Computed values

crystal & theory & log10 of the holes per cm³ & log10 of the compensating charge per cm³ & log10 of the solubility per cm³ & supersaturation [eV] \\
\hline
phosphorus-doped GaSe containing 30 mol% GaS, with a dopant concentration of 10^16.55 cm⁻³, grown at 900 °C and anion share 1 & r2SCAN & 15.37 & 14.32 & 18.04 & -0.409 \\